Calculated properties

HSE06 band edges on the r2SCAN+rVV10 line-up predicts that a shorted capacitor of wurtzite AlN (0001) between W(110) electrodes (8 cation planes thick, bcc W strained to fit the film, abrupt single-domain model) (remark: this method missed its lab check) has an electron Schottky barrier height with polarization pointing away from the interface of 2.20 eV, a φBn at the interface where P points from the film into the electrode of 3.05 eV, a hole barrier height for polarization directed away from the interface of 3.50 eV and a hole SBH at the interface on the head side of the polarization vector of 2.64 eV.
r2SCAN+rVV10 gives a shorted parallel-plate capacitor made of (0001)-oriented WZ AlN and (001)-oriented, aluminum-terminated NiAl electrodes (single-domain film of 8 cation layers, abrupt interfaces, CsCl-type NiAl coherently strained to the film) (remark: the same calculation in HSE06 missed its lab check; the electrode is strained by up to 6.0%) an electron Schottky barrier height with polarization pointing away from the interface of 1.86 eV, a φBn at the interface where P points from the film into the electrode of 2.81 eV, a hole barrier height for polarization directed away from the interface of 3.10 eV and a hole SBH at the interface on the head side of the polarization vector of 2.14 eV.
PBEsol with a finer k-mesh on r2SCAN+rVV10 geometries predicts that a metal-ferroelectric-metal stack of (001)-oriented P4mm PbTiO3 and Al(001) electrodes at zero bias (17 cation planes thick, ending in TiO2, fcc Al strained to fit the film, abrupt single-domain model) (remark: the same calculation in HSE06 missed its lab check; sensitive to the k-mesh; carriers spilled into the film in r2SCAN+rVV10, so barriers and fields reflect a pinned band edge, not the interface) has an electron Schottky barrier height with polarization pointing away from the interface of 0.00 eV, a φBn at the interface where P points from the film into the electrode of -0.29 eV, a hole barrier height for polarization directed away from the interface of 1.64 eV and a hole SBH at the interface on the head side of the polarization vector of 1.93 eV.
PBEsol with a finer k-mesh on r2SCAN+rVV10 geometries gives a shorted capacitor of wurtzite GaN (0001) between Mo(110) electrodes (8 cation planes thick, bcc Mo strained to fit the film, abrupt single-domain model) (remark: the same calculation in HSE06 missed its lab check; a band edge is near the Fermi level in r2SCAN+rVV10, so carriers may spill into the film; in GaN, electron barriers came out too high and hole barriers too low) an electron Schottky barrier height with polarization pointing away from the interface of 0.08 eV, a φBn at the interface where P points from the film into the electrode of 1.10 eV, a hole barrier height for polarization directed away from the interface of 1.82 eV and a hole SBH at the interface on the head side of the polarization vector of 0.80 eV.
PBEsol with a finer k-mesh on r2SCAN+rVV10 geometries gives a shorted capacitor of wurtzite Al0.67Sc0.33N (0001) on Ti-ended TiN(111) and under Al(111) (8 cation planes thick, ordered alloy with zigzag chains of the rarer cation, rock-salt TiN and fcc Al strained to fit the film, abrupt single-domain model, polarized away from the top interface) (remark: the same calculation in HSE06 missed its lab check; the bottom electrode is strained by up to 5.6%; an electrode reconstructed) an electron Schottky barrier height with polarization pointing away from the interface of 0.88 eV, a φBn at the interface where P points from the film into the electrode of 1.54 eV, a hole barrier height for polarization directed away from the interface of 2.09 eV and a hole SBH at the interface on the head side of the polarization vector of 1.43 eV.
LDA on r2SCAN+rVV10 geometries gives the Ta(110)/w-GaN(0001)/Ta(110) capacitor in short circuit (8 cation planes thick, bcc Ta strained to fit the film, single domain) (remark: the same calculation in HSE06 missed its lab check; an interface reacted; carriers spilled into the film in r2SCAN+rVV10, so barriers and fields reflect a pinned band edge, not the interface; in GaN, electron barriers came out too high and hole barriers too low) an electron Schottky barrier height with polarization pointing away from the interface of -0.49 eV, a φBn at the interface where P points from the film into the electrode of 0.80 eV, a hole barrier height for polarization directed away from the interface of 2.43 eV and a hole SBH at the interface on the head side of the polarization vector of 1.14 eV.
TASK on r2SCAN+rVV10 geometries predicts that an MFM capacitor at 0 V (ferroelectric: Pca21 Hf0.5Zr0.5O2 (111), both electrodes: Ag (111)) (6 cation layers thick, ordered alloy, fcc Ag strained to match the film, abrupt interfaces, single domain, polarization relative to cubic fluorite) (remark: the same calculation in HSE06 missed its lab check; the electrode is strained by up to 6.6%; an electrode reconstructed) has an electron Schottky barrier height with polarization pointing away from the interface of 1.90 eV, a φBn at the interface where P points from the film into the electrode of 1.13 eV, a hole barrier height for polarization directed away from the interface of 3.41 eV and a hole SBH at the interface on the head side of the polarization vector of 4.18 eV.
TASK on r2SCAN+rVV10 geometries gives the W(110)/w-Al0.75Sc0.25N(0001)/W(110) capacitor in short circuit (bcc tungsten constrained to the film's in-plane cell, ordered alloy 8 cationic layers thick with minority cations along zigzag chains, one domain, sharp interfaces) (remark: the same calculation in HSE06 missed its lab check; the electrode is strained by up to 6.7%) an electron Schottky barrier height with polarization pointing away from the interface of 1.72 eV, a φBn at the interface where P points from the film into the electrode of 2.68 eV, a hole barrier height for polarization directed away from the interface of 3.15 eV and a hole SBH at the interface on the head side of the polarization vector of 2.20 eV.
RPBE on r2SCAN+rVV10 geometries gives a shorted parallel-plate capacitor made of (0001)-oriented WZ Al0.67Sc0.33N and (111)-oriented, titanium-terminated TiN electrodes (10-cation-plane alloy slab with ordered zigzag chains of the minor cation, TiN in the NaCl structure epitaxially strained to the slab, atomically abrupt contacts, no domain walls) (remark: the same calculation in HSE06 missed its lab check; the electrode is strained by up to 5.6%) an electron Schottky barrier height with polarization pointing away from the interface of 0.61 eV, a φBn at the interface where P points from the film into the electrode of 1.62 eV, a hole barrier height for polarization directed away from the interface of 2.43 eV and a hole SBH at the interface on the head side of the polarization vector of 1.42 eV.
PBEsol with a finer k-mesh on r2SCAN+rVV10 geometries gives a short-circuited Ti(0001)/ZrO2(001)/Ti(0001) capacitor with a polar Pca2_1 film (single-domain film of 8 cation planes, atomically sharp contacts to hcp titanium strained to match it, polarization with respect to the cubic fluorite phase) (remark: the same calculation in HSE06 missed its lab check; the film became distorted at an interface) an electron Schottky barrier height with polarization pointing away from the interface of 0.56 eV, a φBn at the interface where P points from the film into the electrode of 0.51 eV, a hole barrier height for polarization directed away from the interface of 3.27 eV and a hole SBH at the interface on the head side of the polarization vector of 3.32 eV.
TASK on r2SCAN+rVV10 geometries gives a metal-ferroelectric-metal stack of (001)-oriented P4mm BaTiO3 and Pt(001) electrodes at zero bias (single-domain BaO-terminated slab at -2% biaxial misfit strain, 17 cation layers thick, fcc Pt constrained to the slab's in-plane lattice, abrupt contacts) (remark: the same calculation in HSE06 missed its lab check) an electron Schottky barrier height with polarization pointing away from the interface of 0.58 eV, a φBn at the interface where P points from the film into the electrode of 1.07 eV, a hole barrier height for polarization directed away from the interface of 2.11 eV and a hole SBH at the interface on the head side of the polarization vector of 1.62 eV.
PBEsol on r2SCAN+rVV10 geometries predicts that a wurtzite-phase GaN(0001) film with top and bottom CoAl(110) electrodes shorted together (single-domain film of 8 cation layers, abrupt interfaces, CsCl-type CoAl coherently strained to the film) (remark: the same calculation in HSE06 missed its lab check; sensitive to spin; in GaN, electron barriers came out too high and hole barriers too low) has an electron Schottky barrier height with polarization pointing away from the interface of 0.38 eV, a φBn at the interface where P points from the film into the electrode of 1.13 eV, a hole barrier height for polarization directed away from the interface of 1.52 eV and a hole SBH at the interface on the head side of the polarization vector of 0.76 eV.